Calculated properties

a-InGaZnO₄ (low density, 5.24 g/cc), O atom (bonded to 2 In and 1 Zn; 3.00 Å from the defect) at interstitial H (charge -1; as H on metal; nearest metals Ga at 1.6 Å, Zn at 1.8 Å, Ga at 3.0 Å, Zn at 3.2 Å and Ga at 3.3 Å); HSE06 on r2SCAN geometries (remark: such values missed their lab check; a learned potential made the glass; usually not the lowest form at this charge); ¹⁷O C_Q: 6.07 MHz